When Pd12In3Bi [P4/mmm] is calculated with r2SCAN meta-GGA, the resistivity times mean free path along worst axis is 20.2 ×10⁻¹⁶ Ω m².

When Na2ZnGe2Se6 [I4/mcm] is calculated with r²SCAN+rVV10, the elastic constant (C11) is 30.9 GPa, the elastic constant (C12) is 17.6 GPa, the elastic constant (C13) is 7.6 GPa, the elastic constant (C33) is 83.3 GPa, the elastic constant (C44) is 9.5 GPa and the elastic constant (C66) is 17.1 GPa.